First-principles data

| crystal | symmetry | theory | remark | result |
|---|---|---|---|---|
| Ni5Cu7 | Cmmm | r2SCAN | - | DOS within ~0.4 eV of EF 0.702 states/eV per atom; spin polarisation of the electronic states near the Fermi level -45.97 %; maximum site-projected spin moment 0.576 Bohr magnetons |
| CuH | P63mc | optB88-vdW | without LO-TO splitting | highest phonon wavenumber at q = 0 (without LO–TO splitting) 1088 1/cm |